Calculated properties

[PBE0-D3(BJ)//ωB97X-D3(BJ)] gas-phase dissociative ionization e⁻ + Nb(NMe2)4 → Nb(NMe2)3 + NMe2⁺ (rearranged) + 2 e⁻ (remark: not checked against measurements): thermodynamic threshold (T = 0 K) = 9.34 eV
[CCSD(T)//ωB97X-D3(BJ)] gas-phase dissociative electron attachment e⁻ + AsMe2Ph → AsMe2⁻ + Ph (remark: not checked against measurements): thermodynamic threshold (T = 0 K) = 2.56 eV
[CCSD(T)//ωB97X-D3(BJ)] gas-phase dissociative ionization e⁻ + Si(OH)(OEt)2 → Si(OH)(OEt)⁺ + OEt + 2 e⁻ (remark: not checked against measurements; a structure keeps a stray imaginary mode): thermodynamic threshold (T = 0 K) = 11.56 eV
[r2SCAN-D4//ωB97X-D3(BJ)] gas-phase ion-pair formation e⁻ + BMe2(CH2SiMe3) → BMe(CH2SiMe3)⁺ + CH3⁻ + e⁻ (remark: not checked against measurements): thermodynamic threshold (T = 0 K) = 9.70 eV
[PBE0-D3(BJ)//ωB97X-D3(BJ)] the gas-phase ion-pair formation e⁻ + Ge(hmds)(OH) → Ge(hmds)⁺ + OH⁻ + e⁻, hmds: bis(trimethylsilyl)amido (remark: not checked against measurements): thermodynamic threshold (T = 0 K) = 8.30 eV
[PBE0-D3(BJ)//ωB97X-D3(BJ)] gas-phase dissociative electron attachment e⁻ + Co(acac)(CO) → Co(CO) + acac⁻, acac: acetylacetonato (remark: not checked against measurements): thermodynamic threshold (T = 0 K) = 1.85 eV
[CCSD(T)//ωB97X-D3(BJ)] gas-phase dissociative ionization e⁻ + YCl3(OMe2) → YCl2(OMe2)⁺ + Cl + 2 e⁻ (remark: not checked against measurements): thermodynamic threshold (T = 0 K) = 11.09 eV
[CCSD(T)//ωB97X-D3(BJ)] gas-phase dissociative ionization e⁻ + GaMe2Ph → GaMe2⁺ + Ph + 2 e⁻ (remark: not checked against measurements): thermodynamic threshold (T = 0 K) = 9.80 eV